Computed values

Nb3Hg in Pm-3n
functional: r2SCAN
net magnetization: 0.17 Bohr magnetons per atom

CrV2I6 in C2/m
functional: r2SCAN+U+rVV10
remark: the magnetic order is undecided
net magnetization: 1.11 Bohr magnetons per atom

SrMgVN3 in P21
functional: r2SCAN
net magnetization: 0.00 Bohr magnetons per atom

CuNb2S4 in Pmc21
functional: PBE
net magnetization: 0.00 Bohr magnetons per atom